Computed values

TaSbO$_4$ in C2/c by r²SCAN => density 7.41 g/cc, energy of cohesion 6.06 eV/atom [measured: TaSbO4 (stibiotantalite, Pna21): density 7.46 g/cm³]
BiPoI in P$\bar{3}$m1 by rev-vdW-DF2 => density 7.60 g/cc, ΔE vs. competing phases 9 meV/atom